{"formula": "bare (110) surface of GaAs", "case": "etch step *AsH2 + *AsH → *As + AsH3(g) (AsH3 forming from AsH2 and a neighbouring AsH; once the site has reacted with 3 HCl), A_cell = 1.35 nm²", "xc": "RPBE//r²SCAN+rVV10", "remark": "not checked against measurements; a better way to the gas may need less; the product's form varies between like surfaces", "desorption energy E_des of the volatile product [eV]": -0.17}
{"formula": "Ru(101̄0) with its terrace covered by 1.1 Br per nm²", "case": "etch step *RuBr + *Br → RuBr2(g) (the Ru is an adatom, and takes Br from the terrace), 0.92 nm² slab cell", "xc": "RPBE//r²SCAN+rVV10", "remark": "not checked against measurements; a structure isn't fully relaxed; its electronic state is in doubt; r2SCAN+rVV10's magnetism here may be an artefact; the open-shell product is less sure", "desorption energy of the volatile product [eV]": 4.92}
{"formula": "NH₂/NH-terminated β-Si₃N₄(101̄0) (4.5 NH₂/nm², 4.5 NH/nm²)", "case": "etch step (*N)2Si(OH)2 + H2O(g) + H2O(g) → (*N)Si(OH)3 + *NH + H2O(g) (H2O breaking the Si-N back bond, with a second H2O as the proton's relay; once the site has reacted with 1 H2O), A_cell = 1.32 nm²", "xc": "rev-vdW-DF2//r²SCAN+rVV10", "remark": "not checked against measurements; a better way to the gas may need less", "desorption energy E_des of the volatile product [eV]": 0.47}
{"formula": "amorphous AlOF (a-AlOF)", "case": "ligand transfer F* + B(CH3)3 → CH3* + BF(CH3)2, which hands CH3 to a top Al atom (originally bonded to 4 F and 2 O), 1.39 nm² slab cell", "xc": "r²SCAN+rVV10", "remark": "not checked against measurements; includes a rearrangement after desorption; one site of one small amorphous model; the starting site has a lower form", "desorption energy of the volatile product [eV]": -0.15}